First-principles data

## single hydrogen atom at an oxygen vacancy site in a-Ga₂O₃, E_F − E_CBM = 0, vs. ½O₂ and ½H₂
DD-PBE0 results
remark: a learned potential made the glass; not checked against measurements
standard deviation of the site-dependent formation energy for the charge state q = +1: 0.43 eV
standard deviation of the site-dependent formation energy for the charge state q = -1: 0.40 eV

## fluorine incorporated in place of oxygen in an amorphous In-Ga-O network (In-to-Ga ratio of 1 to 1), E_F − E_CBM = 0, vs. ½F₂ and ½O₂
HISS results
remark: a learned potential made the glass; not checked against measurements; some sites trap no further electrons
standard deviation of the site-dependent formation energy for the charge state q = +1: 0.28 eV

## N on O's site in amorphous In-Ga-Zn oxide (In:Ga:Zn = 2:1:1), Fermi level at the conduction band minimum, against ½N2 and ½O2
DD-PBE0 results
remark: a learned potential made the glass; not checked against measurements, and a related check on crystals missed
standard deviation of the site-dependent formation energy for the charge state q = +1: 0.43 eV
standard deviation of the site-dependent formation energy for the charge state q = -1: 0.27 eV

## O-site N dopant in amorphous InGaZnO (In/Ga/Zn = 1/1/4), E_F − E_CBM = 0, vs. ½N₂ and ½O₂
HSE06 (relaxed in HSE06) results
remark: a learned potential made the glass; not checked against measurements, and a related check on crystals missed
standard deviation of the site-dependent formation energy for the charge state q = +1: 0.33 eV
standard deviation of the site-dependent formation energy for the charge state q = 0: 0.17 eV
standard deviation of the site-dependent formation energy for the charge state q = -1: 0.33 eV

## H_O (one H on an O site) in amorphous In-Ga-Zn oxide with In:Ga:Zn = 3:2:1, E_F − E_CBM = 0, vs. ½O₂ and ½H₂
HISS results
remark: a learned potential made the glass; not checked against measurements
standard deviation of the site-dependent formation energy for the charge state q = +1: 0.30 eV

## substitutional H on an O site in amorphous indium zinc oxide (In/Zn = 2/1), E_F − E_CBM = 0, vs. ½O₂ and ½H₂
HISS results
remark: a learned potential made the glass; not checked against measurements
standard deviation of the site-dependent formation energy for the charge state q = +1: 0.28 eV

## interstitial chlorine in amorphous indium zinc oxide (In:Zn = 1:2), E_F at the CBM, referenced to ½Cl₂
HSE06 results
remark: a learned potential made the glass; not checked against measurements
standard deviation of the site-dependent formation energy for the charge state q = -1: 0.26 eV

## O-site F dopant in amorphous InGaZnO (In/Ga/Zn = 4/1/1), E_F − E_CBM = 0, vs. ½F₂ and ½O₂
HSE06 results
remark: a learned potential made the glass; not checked against measurements; the sites that gave a value needn't be typical; some sites trap no further electrons; some of its traps are shallow in r2SCAN, and may ionise in a larger cell
standard deviation of the site-dependent formation energy for the charge state q = -1: 0.75 eV

## O vacancy in amorphous In–Ga–Zn–O with a cation ratio In:Ga:Zn of 2:3:1, E_F at the CBM, referenced to ½O₂
HISS results
remark: a learned potential made the glass; not checked against measurements
standard deviation of the site-dependent formation energy for the charge state q = +2: 0.81 eV

## O-site N dopant in amorphous InGaZnO (In/Ga/Zn = 2/1/2), E_F − E_CBM = 0, vs. ½N₂ and ½O₂
HSE06 (relaxed in HSE06) results
remark: a learned potential made the glass; not checked against measurements, and a related check on crystals missed
standard deviation of the site-dependent formation energy for the charge state q = +1: 0.44 eV
standard deviation of the site-dependent formation energy for the charge state q = 0: 0.14 eV
standard deviation of the site-dependent formation energy for the charge state q = -1: 0.28 eV

## an O vacancy in amorphous In-Ga-Zn oxide (In:Ga:Zn = 1:4:1), Fermi level at the conduction band minimum, against ½O2
r2SCAN results
remark: a learned potential made the glass; not checked against measurements; some of its traps are shallow in r2SCAN, and may ionise in a larger cell
standard deviation of the site-dependent formation energy for the charge state q = 0: 0.37 eV

## an O vacancy in amorphous In-Ga-Zn oxide (In:Ga:Zn = 3:1:1), Fermi level at the conduction band minimum, against ½O2
HISS results
remark: a learned potential made the glass; not checked against measurements
standard deviation of the site-dependent formation energy for the charge state q = +2: 0.75 eV

## an O vacancy in amorphous InGaZnO4, Fermi level at the conduction band minimum, against ½O2
HSE06 results
remark: a learned potential made the glass; not checked against measurements; some of its traps are shallow in r2SCAN, and may ionise in a larger cell
standard deviation of the site-dependent formation energy for the charge state q = 0: 0.47 eV

## N on O's site in amorphous In-Ga-Zn oxide (In:Ga:Zn = 3:1:2), Fermi level at the conduction band minimum, against ½N2 and ½O2
HSE06 results
remark: a learned potential made the glass; not checked against measurements, and a related check on crystals missed; a single hole may be bound too weakly
standard deviation of the site-dependent formation energy for the charge state q = 0: 0.13 eV

## interstitial hydrogen in amorphous indium zinc oxide (In:Zn = 5:1), E_F at the CBM, referenced to ½H₂
HISS results
remark: a learned potential made the glass; not checked against measurements; some of its traps are shallow in r2SCAN, and may ionise in a larger cell
standard deviation of the site-dependent formation energy for the charge state q = -1: 0.51 eV

## interstitial hydrogen in amorphous gallium zinc oxide (Ga:Zn = 1:1), E_F at the CBM, referenced to ½H₂
DD-PBE0 results
remark: a learned potential made the glass; not checked against measurements
standard deviation of the site-dependent formation energy for the charge state q = +1: 0.22 eV
site-to-site spread (1σ) in the formation energy of the -1 state with only the hydride counted for the -1 state: 0.35 eV

## O vacancy in amorphous In–Ga–Zn–O with a cation ratio In:Ga:Zn of 1:3:6, E_F at the CBM, referenced to ½O₂
DD-PBE0 results
remark: a learned potential made the glass; not checked against measurements; some of its traps are shallow in r2SCAN, and may ionise in a larger cell
standard deviation of the site-dependent formation energy for the charge state q = 0: 0.28 eV

## interstitial F in amorphous In-Ga-Zn oxide (In:Ga:Zn = 2:2:1), Fermi level at the conduction band minimum, against ½F2
HSE06 results
remark: a learned potential made the glass; not checked against measurements
standard deviation of the site-dependent formation energy for the charge state q = -1: 0.35 eV

## interstitial Cl in amorphous In-Ga-Zn oxide (In:Ga:Zn = 1:1:2), Fermi level at the conduction band minimum, against ½Cl2
DD-PBE0 results
remark: a learned potential made the glass; not checked against measurements
standard deviation of the site-dependent formation energy for the charge state q = -1: 0.29 eV

## an O vacancy holding one H in amorphous Ga-Zn oxide (Ga:Zn = 1:5), Fermi level at the conduction band minimum, against ½O2 and ½H2
HISS results
remark: a learned potential made the glass; not checked against measurements
standard deviation of the site-dependent formation energy for the charge state q = +1: 0.46 eV

## fluorine incorporated in place of oxygen in an amorphous In-Zn-O network (In-to-Zn ratio of 1 to 3), E_F − E_CBM = 0, vs. ½F₂ and ½O₂
DD-PBE0 results
remark: a learned potential made the glass; not checked against measurements; some sites trap no further electrons
standard deviation of the site-dependent formation energy for the charge state q = +1: 0.36 eV

## interstitial H in amorphous In-Ga-Zn-O with an In:Ga:Zn atomic ratio of 1:3:2, E_F at the CBM, referenced to ½H₂
HSE06 (relaxed in HSE06) results
remark: a learned potential made the glass; not checked against measurements
standard deviation of the site-dependent formation energy for the charge state q = +1: 0.22 eV
site-to-site spread (1σ) in the formation energy of the -1 state with only the hydride counted for the -1 state: 0.21 eV

## O vacancy in amorphous In–Ga–Zn–O with a cation ratio In:Ga:Zn of 10:1:1, E_F at the CBM, referenced to ½O₂
HISS results
remark: a learned potential made the glass; not checked against measurements; some of its traps are shallow in r2SCAN, and may ionise in a larger cell
standard deviation of the site-dependent formation energy for the charge state q = 0: 0.49 eV

## fluorine incorporated in place of oxygen in an amorphous In-Ga-O network (In-to-Ga ratio of 3 to 1), E_F − E_CBM = 0, vs. ½F₂ and ½O₂
HISS results
remark: a learned potential made the glass; not checked against measurements; some sites trap no further electrons
standard deviation of the site-dependent formation energy for the charge state q = +1: 0.43 eV